Simulation summary

- GaBP2 [No. 156], +2% biaxial strain in the (0001) plane: GGA-PBEsol strain perpendicular to the (0001) plane -0.519 %
- 2H graphite (C), -1.2% biaxial strain in the (0001) plane: rev-vdW-DF2 strain perpendicular to the (0001) plane -0.242 %